{"compound": "orthorhombic Pd₄Si", "space_group": "Cmmm", "method": "GGA-PBEsol", "mean density of states in a window of roughly ±0.4 eV centred on E_F [states/eV per atom]": 0.474}
{"compound": "Ta4VWMn2", "space_group": "P4/mmm", "system": "1 + 1 superlattice", "method": "DFT-LDA", "mean density of states in a window of roughly ±0.4 eV centred on E_F [states/eV per atom]": 0.731}
{"compound": "trigonal Sc₄CuAuZnAl", "space_group": "P3m1", "system": "3/3 superlattice", "method": "HSE", "mean density of states in a window of roughly ±0.4 eV centred on E_F [states/eV per atom]": 0.506}
{"compound": "trigonal Ni₂TeSe₆", "space_group": "P3̄1m", "method": "DFT-LDA", "remark": "doubtful: it includes the strain energy of another functional's geometry", "E_f [eV/atom]": -0.18}
{"compound": "tetragonal CoSiGe", "space_group": "P4/mbm", "system": "1/1 superlattice", "method": "MS2", "mean density of states in a window of roughly ±0.4 eV centred on E_F [states/eV per atom]": 0.368}
{"compound": "cubic CuAl", "space_group": "Pm3̄m", "experiment": "CuAl (η2, C2/m): formation enthalpy -39.9 kJ/mol, or -0.207 eV/atom", "method": "PET-OMat-S (machine-learned potential)", "E_f [eV/atom]": -0.16}
{"compound": "monoclinic MgCdZnHgSe₄", "space_group": "Pm", "system": "2/2 superlattice", "method": "HSE", "computed band gap [eV]": 1.47}
{"compound": "Nb4Co6SiGe", "space_group": "P-6m2", "system": "2 + 2 superlattice", "method": "MACE-MPA-0 (machine-learned potential)", "E_f [eV/atom]": -0.39}
{"compound": "CrB-type YGe", "space_group": "Cmcm", "method": "DFT-LDA", "remark": "doubtful: it includes the strain energy of another functional's geometry", "E_f [eV/atom]": -0.96}
{"compound": "orthorhombic ZrTiMn₂Co₂", "space_group": "Imm2", "system": "1/1 superlattice", "method": "mBEEF", "remark": "doubtful", "net magnetic moment μ [μB/atom]": 0.67}
{"compound": "CrPt", "space_group": "P4/mmm", "method": "GGA-PBEsol", "E_f [eV/atom]": -0.13}
{"compound": "tetragonal MgTaPtAu", "space_group": "P4mm", "system": "3/3 superlattice", "method": "HSE", "remark": "doubtful: it includes the strain energy of another functional's geometry", "E_f [eV/atom]": -0.55}
{"compound": "Pt2Co3Cu3", "space_group": "R-3m", "system": "1 + 1 superlattice", "method": "r²SCAN-L", "mean density of states in a window of roughly ±0.4 eV centred on E_F [states/eV per atom]": 0.846, "spin polarisation in the vicinity of the Fermi level [%]": -59.76, "maximum atom-resolved spin moment [Bohr magnetons]": 1.846}
{"compound": "monoclinic TaTiNbMo₃", "space_group": "P2/c", "system": "2/2 superlattice", "method": "GGA-PBEsol", "volume [Å3/atom]": 16.1}
{"compound": "orthorhombic Ni₂BC", "space_group": "Amm2", "system": "1/1 superlattice", "method": "r²SCAN", "theoretical density [g/cm³]": 7.294, "average nearest-neighbor distance [Å]": 1.802, "unit-cell edge length a [Å]": 2.757, "lattice parameter b [Å]": 3.283, "unit cell dimension c [Å]": 7.054, "average distance between B and its 2 nearest neighbours [Å]": 1.579}
{"compound": "orthorhombic TaWRh₄Ni₂", "space_group": "Amm2", "system": "1/1 superlattice", "method": "HSE", "E_f [eV/atom]": -0.42}